Computed values

At the PBE0-D3(BJ) on r2SCAN+rVV10 geometries level, the reaction Sn-O + HCl → Sn-Cl + H-O of one molecule with one Sn-O bond in glassy SnO2 (at one 2.05 Å bond picked for a low transition state, with the attacked Sn bonded to 5 O, and the leaving O to 3 Sn at angles of 106° and 126° to the bond) (remark: the same calculation in r2SCAN+rVV10 missed its lab check on reaction energies; a learned potential made the glass; other bonds change too; the search is unsure in glasses with a metal; the molecule falls apart with no barrier; the attacked bond doesn't fully break) shows a ΔE_rxn (vs. free molecule + empty glass, negative = favourable) of 0.10 eV.
According to optB88-vdW//rev-vdW-DF2, *CHCCHCCHO + *O → *CHCCHCCO + *OH on Rh(100) (remark: not checked against measurements) has a reaction energy E_rxn, non-interacting separate adsorbates of -0.05 eV.
At the rev-vdW-DF2 level, SiFN(CH3)2* → SiN(CH3)2* + F* on Si-terminated ZrSi2(021) (c < a < b) (remark: not checked against measurements) shows a reaction energy E_rxn, non-interacting separate adsorbates of -0.33 eV.
At the PBE0-D3(BJ) on r2SCAN+rVV10 geometries level, the reaction As-As + H2 → As-H + H-As of one molecule with one As-As bond in glassy As2Se3 (at one 2.54 Å bond picked as typical, with the attacked As bonded to 2 Se and 1 As, and the leaving As to 2 Se and 1 As at angles of 86° and 96° to the bond) (remark: the same calculation in r2SCAN+rVV10 missed its lab check on reaction energies; a learned potential made the glass) shows a ΔE_rxn (vs. free molecule + empty glass, negative = favourable) of 0.23 eV.
According to rev-vdW-DF2 on r2SCAN+rVV10 geometries, the reaction Hf-O + H2S → Hf-SH + H-O of one molecule with one Hf-O bond in glassy HfO2 (at one 2.12 Å bond picked for a low transition state, with the attacked Hf bonded to 7 O, and the leaving O to 3 Hf at angles of 103° and 141° to the bond) (remark: the same calculation in r2SCAN+rVV10 missed its lab check on reaction energies; a learned potential made the glass; other bonds change too; the search is unsure in glasses with a metal; the attacked bond doesn't fully break) has a ΔE_rxn (vs. free molecule + empty glass, negative = favourable) of 0.84 eV.
According to RPBE//rev-vdW-DF2, the reaction of adsorbed cyclopentadienyl to give adsorbed CHCHCHCHCH on the (111) surface of platinum (remark: not checked against measurements) has a reaction energy E_rxn, non-interacting separate adsorbates of 0.45 eV.
At the optB88-vdW//rev-vdW-DF2 level, the reaction SiClI3* → SiI3* + Cl* on Si-terminated Mo5Si3(110) (remark: not checked against measurements) shows a reaction energy E_rxn, non-interacting separate adsorbates of -0.31 eV.
At the rev-vdW-DF2//r2SCAN+rVV10 level, the reaction F* + H* → HF(g) (recombinative desorption) at two neighbouring top atoms (Ge-F and Ge-H) on otherwise H-covered Ge(111) (1.25 nm² cell) (remark: not checked against measurements) shows a reaction energy to the separated products of 1.60 eV, a ΔE_rxn (adsorbed products, before desorption) of 1.30 eV and an energy cost of desorbing the gaseous product from the surface of 0.30 eV.
According to optB88-vdW//rev-vdW-DF2, TaBr* → Ta* + Br* bond scission on Al-terminated Al3Ta (110) pre-covered with 17.9 Ta nm⁻² (1.4 nm² cell) (remark: this method puts whole depositions too far uphill) has a reaction energy E_rxn, non-interacting separate adsorbates of -0.30 eV.
According to RPBE//rev-vdW-DF2, the reaction cyclo[C(CHCH2)CHCHCHCH]* → cyclo[C(CHCH2)CCHCHCH]* + H* on Al-terminated NiAl(100) (remark: not checked against measurements) has a reaction energy E_rxn, non-interacting separate adsorbates of 0.25 eV.
According to r2SCAN+rVV10//rev-vdW-DF2, SiCl4* → SiCl3* + Cl* on the Ni-terminated (100) surface of δ-Ni2Si (b < a < c setting) with 3.8 SiCl/nm² preadsorbed (1.05 nm² cell) (remark: not checked against measurements) has a reaction energy E_rxn, non-interacting separate adsorbates of -1.22 eV.
At the rev-vdW-DF2 level, the reaction RuF* → Ru* + F* on Ru/Si-terminated CsCl-type RuSi(110) precovered with 14.4 Ru per nm² (0.97 nm² cell) (remark: this method puts whole depositions too far uphill; the surface itself rearranges; the program warned about an electronic state) shows a reaction energy E_rxn, non-interacting separate adsorbates of -0.13 eV.